Simulation summary

compound	symmetry	theory	result
MgZrAgIn	Pmmm, no. 47	r2SCAN	imaginary dielectric function ε_2 (interband only) at 3 eV 12; imaginary dielectric function ε_2 (interband only) at 5 eV 11
CsMn2V2O7Cl	Pma2, no. 28	r2SCAN+U	mean atomic volume 17 Å3/atom
Eu2H3Br	P-3m1, no. 164	r2SCAN	abs(C_Q) for Br 25.8 MHz; highest NQR transition frequency for Br 12.9 MHz
ScMgZn2	P63/mmc	r2SCAN	unscreened Drude plasma energy 3.59 eV; lowest principal unscreened plasma frequency 3.23 eV; lowest plasmon excitation energy 12.61 eV; −ε_1/ε_2 at 633 nm 0.05; opaque-surface solar absorptance α_sol 45 %; daylight transmission at 10 nm thickness 26 %
GdFeC2	Amm2, no. 38	r2SCAN	magnetization M 0.0 μB per atom
PdAl7	Cmcm, no. 63	r2SCAN	Bader partial charge averaged over Pd sites -2.43 e; Bader partial charge averaged over Al sites 0.35 e
TiNb3	P4/mmm, no. 123	r2SCAN	mean atomic volume 18 Å3/atom
Ba(O2)5	P4/mcc, no. 124	r2SCAN+rVV10	formation energy per atom -0.5 eV atom⁻¹
strontium manganite	C2/m, no. 12	r2SCAN+U	formation energy per atom -2.5 eV atom⁻¹
HfCuAl2	Cmcm, no. 63	r2SCAN	abs(C_Q) for Cu 20.7 MHz; highest NQR transition frequency for Cu 11.4 MHz; aluminum electric field gradient (V_zz) 1.20 ×10²¹ V/m²; Al quadrupolar asymmetry parameter η_Q 0.40; abs(C_Q) for Al 4.26 MHz; highest NQR transition frequency for Al 1.24 MHz
PtAu2Zn8	C2/m	r2SCAN	ω_p 6.77 eV; square root of the mean-square Fermi velocity 10.4 ×10⁵ m/s; resistivity–mean free path product (ρλ) 11.6 ×10⁻¹⁶ Ω m²; lowest plasma frequency ω_p 6.30 eV; highest plasma frequency ω_p in any direction 7.12 eV; resistivity–mean free path product along the best axis 10.7 ×10⁻¹⁶ Ω m²
scandium formate	R-3c, no. 167	r2SCAN+rVV10	formation energy per atom -1.5 eV atom⁻¹